DFT results

Co2NiFe [#123] by DFT (LDA) (remark: doubtful: it includes the strain energy of another functional's geometry) -> formation energy per atom 0.04 eV/atom
ordered Al0.5In0.5N [#8] by DFT-r2SCAN -> a 12.12 Å, b-axis lattice constant 3.305 Å, unit-cell edge length c 5.782 Å